* zirconium platinum sulfide ZrPtS4 (Imma, No. 74): DFT-PBE calculated band gap 0.5 eV